Q: What does DD-PBE0 on HSE06 geometries give for a N dopant on an O site paired with a F dopant on an O site in o-HfO<sub>2</sub> (Pca2<sub>1</sub>) (charge +1, spin 1/2, on the O site with 3 Hf at a mean 2.10 Å and the O site with 3 Hf at a mean 2.10 Å, about C1 symmetry, nucleus: Hf with 1 N at 2.10 Å and 6 O at 2.13 to 2.22 Å, 2.1 Å from the atom with the most spin) (remark: the electron may be partly the host's own)?
A: The net spin on the atom (in its Voronoi cell) is -0.002 electrons.